Calculated properties

Nd2O2S(01-11) (P-3m1) on a Si(100) (Fd-3m) substrate, lattice match 3
functional: r2SCAN+rVV10
work of separation W_sep: 1.08 J/m^2
closest atomic contact across the interface: 1.71 angstrom
interface dipole barrier: -1.64 eV

P-6m2 NbN(10-10) on P4/mmm BaNb4O6(001)
functional: r2SCAN+rVV10
work of separation W_sep: 2.12 J/m^2
closest atomic contact across the interface: 2.15 angstrom
ΔΦ (NbN relative to BaNb4O6): 2.33 eV

WN(0001) (P-6m2) on a NdGa2(0001) (P6/mmm) substrate
functional: r2SCAN+rVV10
work of separation W_sep: 4.85 J/m^2
closest atomic contact across the interface: 2.26 angstrom
ΔΦ (WN relative to NdGa2): 3.59 eV

LuN(100) (Fm-3m) on a TaON(100) (P2_1/c) substrate
functional: r2SCAN+rVV10
work of separation W_sep: 0.958 J/m^2
closest atomic contact across the interface: 2.29 angstrom
interface dipole barrier: -1.44 eV